Simulation summary

L10 TiAl(111) with one adsorbed O atom per cell, surface area per cell: 111 Å²
functional: r2SCAN
remark: not checked against measurements
fraction of reflected electrons with conserved in-plane wavevector: 0.70
R_inter (fraction of electrons reflected into another band): 0.04

bcc W(110) under a monolayer of hexagonal BN, surface area per cell: 114 Å²
functional: r2SCAN
remark: not checked against measurements
fraction of reflected electrons with conserved in-plane wavevector: 1
R_inter (fraction of electrons reflected into another band): 0.04

N-adsorbed NiAl(100) (CsCl prototype, Al-terminated, one adsorbate atom per supercell), surface area per cell: 131 Å²
functional: r2SCAN
remark: not checked against measurements
fraction of reflected electrons with conserved in-plane wavevector: 0.68
R_inter (fraction of electrons reflected into another band): 0.07

D513 Ni2Al3(11-20) with one adsorbed O atom per cell, surface area per cell: 135 Å²
functional: r2SCAN
remark: not checked against measurements
fraction of reflected electrons with conserved in-plane wavevector: 0.73
R_inter (fraction of electrons reflected into another band): 0.25

hcp-Ru(0001) with post-deposition-annealed O, 7.9 atoms/nm² placed at random, arithmetic mean, n = 2 samples, simulation cell 101 Å² in area
functional: r2SCAN
remark: not checked against measurements
fraction of reflected electrons with conserved in-plane wavevector: 0.19
R_inter (fraction of electrons reflected into another band): 0.62

Al-terminated C2/m CuAl(001) with one adsorbed Cl atom per cell, cut with its top layer 0.22 Å above the next (Al) layer, termination variant 1, 146 Å² surface cell, cell with β = 125°
functional: r2SCAN
remark: not checked against measurements; the bare face reconstructs in this cell
fraction of reflected electrons with conserved in-plane wavevector: 0.60
R_inter (fraction of electrons reflected into another band): 0.47

OsAl(110) (CsCl prototype) with randomly placed, subsequently annealed O atoms at an areal density of 15.7 per nm², arithmetic mean, n = 2 samples, simulation cell 102 Å² in area
functional: r2SCAN
remark: not checked against measurements; the bare face reconstructs in this cell
fraction of reflected electrons with conserved in-plane wavevector: 0.46
R_inter (fraction of electrons reflected into another band): 0.44

RuO₂/Ru(10-11) interface with hcp Ru and a thin melt-quenched RuO₂ layer, overlayer of 43 atoms/nm², averaged over 2 samples, substrate cut with a first interlayer spacing of 0.34 Å, surface cell area 105 Å²
functional: r2SCAN
remark: not checked against measurements; a learned potential made the layer
fraction of reflected electrons with conserved in-plane wavevector: 0.29
R_inter (fraction of electrons reflected into another band): 0.64

fcc Cu(111) with one substitutional Al atom per cell in its top layer, 89 Å² surface cell
functional: r2SCAN
remark: not checked against measurements
fraction of reflected electrons with conserved in-plane wavevector: 0.77
R_inter (fraction of electrons reflected into another band): 0.00

(211) facet of body-centred cubic Mo with 8.2 C atoms per 100 Å² placed on it at random and then annealed, arithmetic mean, n = 2 samples, simulation cell 146 Å² in area
functional: r2SCAN
remark: not checked against measurements
fraction of reflected electrons with conserved in-plane wavevector: 0.30
R_inter (fraction of electrons reflected into another band): 0.43

Si-terminated fluorite NiSi2(111) with one adsorbed F atom per cell, cut with its top layer 0.78 Å above the next (Ni) layer, 151 Å² surface cell
functional: r2SCAN
remark: not checked against measurements
fraction of reflected electrons with conserved in-plane wavevector: 0.94
R_inter (fraction of electrons reflected into another band): 0.25

Si-terminated fluorite CoSi2(111) with 8.2 C atoms per nm², deposited at random and annealed, mean of 2 samples, cut with its top layer 0.77 Å above the next (Co) layer, 147 Å² surface cell
functional: r2SCAN
remark: not checked against measurements
fraction of reflected electrons with conserved in-plane wavevector: 0.36
R_inter (fraction of electrons reflected into another band): 0.52